Crystal & Symmetry & experiment & Method & E$_{form}$ [eV per atom] \\
\hline
CaCN$_2$ & R$\bar{3}$m, #166 & formation enthalpy = -352 kJ/mol (298 K) & HSE06 hybrid DFT & -0.90 \\
AlS$_2$CN & C2/m, #12 & - & r2SCAN+rVV10 & -0.47 \\
AuSH & Aem2, #39 & - & r2SCAN+D4 & -0.14 \\
Al$_3$Hf$_5$ & I4/mcm, #140 & - & DFT (PBEsol) & -0.29 \\
BiKRb$_2$ & P6$_3$/mmc, #194 & - & r2SCAN+rVV10 & -0.50 \\
antifluorite K2O & Fm-3m & formation enthalpy = -363.2 kJ/mol, or -1.255 eV/atom (cubic, 298.15 K) & vdW-DF-cx & -1.13 \\
CaP5 & P21/m & - & r2SCAN meta-GGA & -0.41 \\
Cu$_5$Li$_{12}$Cl$_9$ & Amm2, #38 & - & rev-vdW-DF2 & -1.35 \\